{"compound": "bare Si(100), with buckled dimers (p(2×2))", "system": "Cl atom (in Cl2OW; bonded to W; one of 2 alike) of reacted WOCl4 (split into Cl2OW (on Si) and 2 × Cl (on Si)), coverage 0.85 per nm²", "method": "PBEsol ΔSCF on r2SCAN+rVV10 geometries", "remark": "not checked against measurements; other products may be lower; less sure, as electrons probably drifted into a level that the hole pulls down", "Cl 2p3/2 binding energy minus that of Cl bonded to W in gaseous WOCl4 [eV]": -1.56}
{"compound": "clean (0001) surface of ruthenium", "system": "Cl atom (bonded to Si, and to Ru of the surface; one of 2 alike) of intact adsorbed Si2Cl6, adsorbed at an areal density of 0.99/nm²", "method": "r2SCAN ΔSCF on r2SCAN+rVV10 geometries", "remark": "not checked against measurements; at best metastable, as a reacted form is lower", "Cl 2p3/2 binding energy plus the adsorbate-free surface's work function minus the 2p3/2 binding energy of Cl bonded to Si in gaseous Si2Cl6 [eV]": -1.03, "initial-state contribution to the chlorine 2p3/2 chemical shift from chlorine bonded to silicon in Si2Cl6 vapour, corrected by adding the adsorbate-free substrate's work function [eV]": 1.52, "Cl 2p3/2 final-state shift (screening part only) vs. Si-bonded Cl in Si2Cl6(g), after adding the adsorbate-free surface work function [eV]": -2.55}
{"compound": "a-InGaZnO4 with OH coverage of 6.9 nm⁻²", "system": "Cl atom (bonded to Si, and to Zn of the surface; accepting an H bond from O) of intact adsorbed SiCl4, adsorbed at an areal density of 0.86/nm²", "method": "HSE06 ΔSCF on r2SCAN+rVV10 geometries", "remark": "not checked against measurements; one small patch, and a learned potential made the glass; the surface is metastable, as it has a lower form; at best metastable, as a reacted form is lower", "Cl 2p3/2 binding energy minus that of Cl bonded to Si in gaseous SiCl4 [eV]": -3.15}
{"compound": "OH-terminated α-cristobalite SiO2(101) bearing 4.9 single Si–OH groups per square nanometer", "system": "Cl atom (in Cl4Mo; bonded to Mo; accepting 2 H bonds from O; one of 2 alike) of the adsorbed product of the step O-H* + MoCl5 → O-MoCl4* + HCl, adsorbed at an areal density of 0.61/nm²", "method": "r2SCAN ΔSCF on r2SCAN+rVV10 geometries", "remark": "not checked against measurements; the product may have lower forms", "Cl 2p3/2 binding energy minus that of Cl bonded to H in gaseous HCl [eV]": -2.55, "Cl 2p3/2 XPS shift due to initial-state effects, relative to H-bound Cl in HCl vapor [eV]": -0.01, "final-state term of ΔBE(Cl 2p3/2) vs. gas-phase HCl (reference Cl bonded to H) [eV]": -2.54}
{"compound": "clean (111) surface of iridium", "system": "Cl atom (in Cl2Si; bonded to Si) of reacted SiHCl3 (split into Cl2Si (on Ir), H (on Ir) and Cl (on Ir)), adsorbed at an areal density of 0.98/nm²", "method": "r2SCAN ΔSCF on r2SCAN+rVV10 geometries", "remark": "not checked against measurements; other products may be lower", "Cl 2p3/2 binding energy plus the adsorbate-free surface's work function minus the 2p3/2 binding energy of Cl bonded to Si in gaseous SiHCl3 [eV]": -1.95, "initial-state contribution to the chlorine 2p3/2 chemical shift from chlorine bonded to silicon in SiHCl3 vapour, corrected by adding the adsorbate-free substrate's work function [eV]": 0.38, "Cl 2p3/2 final-state shift (screening part only) vs. Si-bonded Cl in SiHCl3(g), after adding the adsorbate-free surface work function [eV]": -2.33}
{"compound": "bare RuAl(110) surface", "system": "Cl atom (bonded to Sn) of intact adsorbed SnCl4, adsorbed at an areal density of 1.00/nm²", "method": "RPBE ΔSCF on r2SCAN+rVV10 geometries", "remark": "not checked against measurements; partly dissociated, with a bond stretched by over 18%; at best metastable, as a reacted form is lower; a charge-transfer final state, so the main line may lie higher", "Cl 2p3/2 binding energy plus the adsorbate-free surface's work function minus the 2p3/2 binding energy of Cl bonded to Sn in gaseous SnCl4 [eV]": -3.55}
{"compound": "monoclinic HfO2(-111) hydroxylated to 2.3 bridged and 2.3 terminal OH groups/nm²", "system": "Cl atom (in Cl4Mo; bonded to Mo) of the adsorbed product of the step O-H* + MoCl5 → O-MoCl4* + HCl, adsorbed at an areal density of 0.76/nm²", "method": "HSE06 ΔSCF on r2SCAN+rVV10 geometries", "remark": "not checked against measurements; the product may have lower forms", "Cl 2p3/2 binding energy minus that of Cl bonded to H in gaseous HCl [eV]": -4.05}
{"compound": "bare amorphous Al2O3", "system": "Cl atom (bonded to Hf, and to Al of the surface; one of 2 alike) of intact adsorbed HfCl4, coverage 0.90 per nm²", "method": "PBEsol ΔSCF on r2SCAN+rVV10 geometries", "remark": "not checked against measurements; one small patch, and a learned potential made the glass; at best metastable, as a reacted form is lower", "Cl 2p3/2 binding energy minus that of Cl bonded to Hf in gaseous HfCl4 [eV]": -0.76}
{"compound": "bare β-Si3N4(10-10)", "system": "Cl atom (in Cl2Hf; bonded to Hf, and to Si of the surface) of reacted HfCl4 (split into Cl2Hf (on N and Si) and 2 × Cl (on Si)), coverage 0.76 per nm²", "method": "r2SCAN ΔSCF on r2SCAN+rVV10 geometries", "remark": "not checked against measurements; other products may be lower", "Cl 2p3/2 binding energy minus that of Cl bonded to Hf in gaseous HfCl4 [eV]": 0.31, "Cl 2p3/2 XPS shift due to initial-state effects, relative to Hf-bound Cl in HfCl4 vapor [eV]": 1.61, "final-state term of ΔBE(Cl 2p3/2) vs. gas-phase HfCl4 (reference Cl bonded to Hf) [eV]": -1.30}